r2SCAN+rVV10 predicts that the etch step (*O)2Si(OH)2 + HI(g) → (*O)2SiI(OH) + H2O(g) (HI replacing OH) on α-quartz SiO2(0001) with 9.7 geminal silanols per nm² (1.44 nm² cell) (remark: the saddle covers only a later part of the step) has a Bader charge of the reacting Si atom at the transition state of 3.09 e, a Bader charge of the reacting O atom at the transition state of -1.21 e, a Bader charge of the reacting I atom at the transition state of -0.56 e and a Bader charge of the reacting H atom at the transition state of 0.58 e. r2SCAN+rVV10 predicts that the reaction C5H9O2* + H2O → tBuCOOH + OH* at a full inhibitor layer of pivalic acid (bound by tBuCOOH + NH2* → C5H9O2* + NH3; 3.4 per nm²) on a-Si3N4 with an areal density of 4.3 per nm² for NH2 and 4.3 per nm² for NH (1.16 nm² supercell) (remark: one patch of a glass that a learned potential made; the slab has a lower form) has a Bader charge of the reacting Si atom at the transition state of 3.21 e and a Bader charge of the reacting H atom at the transition state of 0.65 e.